Calculated properties

A Si-on-Hf substitution complexed with a C-on-O substitution (Si_{Hf}–C_{O}) in monoclinic HfO2 (P21/c, #14) (O site surrounded by 4 Hf atoms averaging 2.20 Å away, m_tot(q = 0) = 0 μB, m_tot(q = -1) = 1 μB) was studied in HISS (remark: it has rearranged away from the named sites; one charge is never the lowest (negative U); a lower electronic state was found; the host also self-traps holes; such values missed their lab check), where its photon energy of vertical emission on hole capture at charge -1, if radiative equals 1.73 eV.